DD-PBE0 on HSE06 geometries gives Hf on Al's site next to interstitial N in wurtzite AlN (P63mc) (charge +1, spin 1/2, about C1 symmetry, nucleus: N with 1 N at 1.34 Å, 1 Al at 1.80 Å and 1 Hf at 2.05 Å, part of the defect and with the most spin) an isotropic hyperfine parameter A_iso of ¹⁴N of 22.6 MHz, a ¹⁴N anisotropic hyperfine constant b (A∥ = a + 2b) of 29.3 MHz, a CQ(¹⁴N) of -4.23 MHz and a N↑ − N↓ in the atom's Voronoi cell of 0.557 electrons.